Compound & System & Theory & Remark & Binding energy of the Ir 4f7/2 photoemission line (zero at the Fermi level, calibrated using one measured line) [eV] & Ir 4f7/2 core-level shift with respect to the substrate line [eV] & Initial-state contribution to the Ir 4f7/2 core-level shift relative to the substrate peak [eV] & Core-hole screening contribution to the Ir 4f7/2 BE shift relative to the substrate signal [eV] \\
\hline
bare Ir(111) surface & surface Ir atom (bonded to 9 Ir, and to N of the adsorbate; 0.2 Å above the adsorbate-free surface's top heavy atom; one of 2 alike) beside intact adsorbed HfCp(NMe2)3, coverage 0.98 per nm² & r2SCAN ΔSCF on r2SCAN+rVV10 geometries & its lab check passed, but had no case like this; partly dissociated, with a bond stretched by over 18% & 60.67 & -0.13 & -0.24 & 0.11 \\